DFT results

At the r²SCAN level, Cu4Ni4Pd(001) (I4/mmm, tetragonal) (3.5 Å slab) shows a calculated VBM–CBM gap of 0.00 eV.

According to r2SCAN+D3(BJ), Li(Y)⁰ in Li2ScSe4Y (P2/m, monoclinic) (pure-element reservoirs, 32-atom supercell) has an E_form of 5.26 eV.

According to MACE-MPA-0 (machine-learned potential), BO3Tl (R-3c, rhombohedral) has an isotropic shear modulus μ (Hill approximation) of 40.17 GPa, a VRH Young's modulus of 107.0 GPa, a c11 of 195.7 GPa, a c12 of 99.53 GPa, a c13 of 72.17 GPa and a c33 of 121.1 GPa.

At the LC-ωPBE level, V(Y)⁰ in HfO5Y2 (C2/c, monoclinic) (cell size N_atoms = 32) (remark: doubtful) shows a calculated widest DOS gap near the Fermi level E_F of 7.486 eV.

At the vdW-DF3-opt2 level, Cu(Sc) in NaCl-type scandium monosulfide (sublattice concentration 1/16) (remark: doubtful: it includes the strain energy of another functional's geometry) shows an energy of substitution of 2.83 eV.

At the HSE level, W(Mo)⁰ in Al3MoN6W2 (P3m1, trigonal) (cell size N_atoms = 48) (remark: doubtful: the cells may differ in a second way, such as a distortion that only some of them made, so their differences needn't come from the stated change) shows a total spin moment per cell of 0.092 Bohr magnetons and a highest spin magnetic moment among all atomic sites of 0.022 Bohr magnetons.

At the r²SCAN level, a neutral Mg interstitial in Mg4CuGa (C2/c) (24-atom cell, from the pure elements) shows an E_form of 0.97 eV.

At the HSE level, Al3Co3Ti2W (Amm2, orthorhombic) shows a calculated VBM–CBM gap of 0.00 eV.

At the r2SCAN+SOC level, Br4CaTl2(100) (C2/m, monoclinic) (6.1 Å slab) shows a calculated VBM–CBM gap of 3.64 eV.

At the HSE level, Ag3Au4In2 (C2/m, monoclinic) shows an average volume per atom of 18.4 Å^3/atom.

According to GGA-PBEsol, Au(Ta) in TaSi2 (tantalum disilicide) (P3_112, trigonal) (sublattice concentration 1/9) has a density of states N(E) averaged over approximately E_F ± 0.4 eV of 0.307 states/eV per atom.

At the GGA-PBEsol level, Ge4S2SeTe(11-20) (R3m, rhombohedral) (7.8 Å slab) shows a surface energy of 0.27 J m⁻².

According to HSE, a thin film exposing the (100) face of GaMgRu (around 10 Å in thickness, indices relative to the ordered structure's axes, outermost Ga exchanged for Al) has a calculated VBM–CBM gap of 0.00 eV.

At the r2SCAN+D3(BJ)-ATM level, a neutral N-on-C antisite in Ti2Nb2CN3 (P4/mmm) (32-atom cell, from the pure elements) shows an E_form of -1.37 eV.

According to LDA, MnSbTi(11-20) (P6_3/mmc, hexagonal) (6.7 Å slab) (remark: doubtful) has a calculated VBM–CBM gap of 0.00 eV.

At the mBEEF level, CF2Ti2 (P-3m1, trigonal) shows a density of states N(E) averaged over approximately E_F ± 0.2 eV of 0.357 states/eV per atom.